Crystal & Symmetry & Theory & Result \\
\hline
CaCu4P2 & #136 & PBEsol, quasi-harmonic to first order & PBEsol coefficient of linear thermal expansion (CLTE) at room temperature, averaged over the three axes 15.5 10⁻⁶/K; linear thermal expansivity α averaged from 300 K to 1000 K using the PBEsol functional 16.4 10⁻⁶/K; mode-averaged Grüneisen parameter at room temperature calculated with the PBEsol functional 2.00; isochoric thermal pressure coefficient at room temperature calculated with the PBEsol functional 5.52 MPa/K \\
ordered Hf0.5Ti0.5C & #166 & PBEsol, quasi-harmonic to first order & PBEsol coefficient of linear thermal expansion (CLTE) at room temperature, averaged over the three axes 5.9 10⁻⁶/K; linear thermal expansivity α averaged from 300 K to 1000 K using the PBEsol functional 7.2 10⁻⁶/K; mode-averaged Grüneisen parameter at room temperature calculated with the PBEsol functional 1.62 \\
YAu2Si2 & #139 & PBEsol, quasi-harmonic to first order & PBEsol coefficient of linear thermal expansion (CLTE) at room temperature, averaged over the three axes 13.2 10⁻⁶/K; linear thermal expansivity α averaged from 300 K to 1000 K using the PBEsol functional 13.8 10⁻⁶/K; mode-averaged Grüneisen parameter at room temperature calculated with the PBEsol functional 2.33 \\
SmMo2Si2C & #123 & PBEsol, quasi-harmonic to first order & PBEsol coefficient of linear thermal expansion (CLTE) at room temperature, averaged over the three axes 7.5 10⁻⁶/K; linear thermal expansivity α averaged from 300 K to 1000 K using the PBEsol functional 8.4 10⁻⁶/K; mode-averaged Grüneisen parameter at room temperature calculated with the PBEsol functional 1.78 \\
TmTl3 & #221 & PBEsol, quasi-harmonic to first order & PBEsol coefficient of linear thermal expansion (CLTE) at room temperature, averaged over the three axes 21.6 10⁻⁶/K; mode-averaged Grüneisen parameter at room temperature calculated with the PBEsol functional 2.22; isochoric thermal pressure coefficient at room temperature calculated with the PBEsol functional 3.65 MPa/K \\
Li2AgCl3 & #164 & PBEsol, quasi-harmonic to first order & PBEsol coefficient of linear thermal expansion (CLTE) at room temperature, averaged over the three axes 41.8 10⁻⁶/K; mode-averaged Grüneisen parameter at room temperature calculated with the PBEsol functional 2.08; isochoric thermal pressure coefficient at room temperature calculated with the PBEsol functional 4.55 MPa/K \\
M'-ErTaO4 & - & PBEsol, quasi-harmonic to first order & PBEsol coefficient of linear thermal expansion (CLTE) at room temperature, averaged over the three axes 8.3 10⁻⁶/K; linear thermal expansivity α averaged from 300 K to 1000 K using the PBEsol functional 9.5 10⁻⁶/K; mode-averaged Grüneisen parameter at room temperature calculated with the PBEsol functional 1.41 \\
AcPdSn & Pnma & PBEsol, quasi-harmonic to first order & PBEsol coefficient of linear thermal expansion (CLTE) at room temperature, averaged over the three axes 14.5 10⁻⁶/K; linear thermal expansivity α averaged from 300 K to 1000 K using the PBEsol functional 14.7 10⁻⁶/K; mode-averaged Grüneisen parameter at room temperature calculated with the PBEsol functional 2.02; isochoric thermal pressure coefficient at room temperature calculated with the PBEsol functional 3.31 MPa/K \\
LiBaBi & #62 & PBEsol, quasi-harmonic to first order & PBEsol coefficient of linear thermal expansion (CLTE) at room temperature, averaged over the three axes 21.6 10⁻⁶/K; mode-averaged Grüneisen parameter at room temperature calculated with the PBEsol functional 1.46; isochoric thermal pressure coefficient at room temperature calculated with the PBEsol functional 1.84 MPa/K \\
LiMoZn6 & #225 & PBEsol, quasi-harmonic to first order & PBEsol coefficient of linear thermal expansion (CLTE) at room temperature, averaged over the three axes 13.7 10⁻⁶/K; linear thermal expansivity α averaged from 300 K to 1000 K using the PBEsol functional 14.4 10⁻⁶/K; mode-averaged Grüneisen parameter at room temperature calculated with the PBEsol functional 1.65; isochoric thermal pressure coefficient at room temperature calculated with the PBEsol functional 4.60 MPa/K \\
Mo2P3 & #187 & PBEsol, quasi-harmonic to first order & PBEsol coefficient of linear thermal expansion (CLTE) at room temperature, averaged over the three axes 4.5 10⁻⁶/K; linear thermal expansivity α averaged from 300 K to 1000 K using the PBEsol functional 5.1 10⁻⁶/K; mode-averaged Grüneisen parameter at room temperature calculated with the PBEsol functional 1.00; isochoric thermal pressure coefficient at room temperature calculated with the PBEsol functional 2.27 MPa/K \\
sodalite-type SrB3C3 & - & PBEsol, quasi-harmonic to first order & PBEsol coefficient of linear thermal expansion (CLTE) at room temperature, averaged over the three axes 6.2 10⁻⁶/K; linear thermal expansivity α averaged from 300 K to 1000 K using the PBEsol functional 8.9 10⁻⁶/K; mode-averaged Grüneisen parameter at room temperature calculated with the PBEsol functional 1.46; isochoric thermal pressure coefficient at room temperature calculated with the PBEsol functional 4.22 MPa/K \\
LuCo2B2 & #139 & PBEsol, quasi-harmonic to first order & PBEsol coefficient of linear thermal expansion (CLTE) at room temperature, averaged over the three axes 5.5 10⁻⁶/K; linear thermal expansivity α averaged from 300 K to 1000 K using the PBEsol functional 6.0 10⁻⁶/K; mode-averaged Grüneisen parameter at room temperature calculated with the PBEsol functional 0.76; isochoric thermal pressure coefficient at room temperature calculated with the PBEsol functional 2.32 MPa/K \\
Ga3Al2SiSb4 & #5 & PBEsol, quasi-harmonic to first order & PBEsol coefficient of linear thermal expansion (CLTE) at room temperature, averaged over the three axes 5.0 10⁻⁶/K; linear thermal expansivity α averaged from 300 K to 1000 K using the PBEsol functional 5.7 10⁻⁶/K; mode-averaged Grüneisen parameter at room temperature calculated with the PBEsol functional 0.57; isochoric thermal pressure coefficient at room temperature calculated with the PBEsol functional 0.81 MPa/K \\
Ca3Zn4Ga7 & Immm & PBEsol, quasi-harmonic to first order & PBEsol coefficient of linear thermal expansion (CLTE) at room temperature, averaged over the three axes 22.2 10⁻⁶/K; mode-averaged Grüneisen parameter at room temperature calculated with the PBEsol functional 1.83; isochoric thermal pressure coefficient at room temperature calculated with the PBEsol functional 3.95 MPa/K \\
ordered Hf0.2Zr0.8C & #87 & PBEsol, quasi-harmonic to first order & PBEsol coefficient of linear thermal expansion (CLTE) at room temperature, averaged over the three axes 5.6 10⁻⁶/K; linear thermal expansivity α averaged from 300 K to 1000 K using the PBEsol functional 6.7 10⁻⁶/K; mode-averaged Grüneisen parameter at room temperature calculated with the PBEsol functional 1.56; isochoric thermal pressure coefficient at room temperature calculated with the PBEsol functional 3.91 MPa/K \\